When Ba2CoF6 (Cmce) (at 300 K) is calculated with r2SCAN+U, the cubic forces at classical thermal displacements percent of harmonic is 26, the four phonon percent of heat carrying phonons scattering is 6 and the tunnelling percent of conductivity is 14.